Task: estimate the OFR2 result for Y3TaN4 in Cmmm (on the lattice of Sc3TaN4).
Answer: average DOS within approximately ±0.2 eV of the Fermi level 0.188 states/eV per atom

Task: estimate the optB88-vdW result for RhRuSrAs$_{2}$ in I-4m2.
Answer: ΔH$_{f}$ -0.74 eV atom⁻¹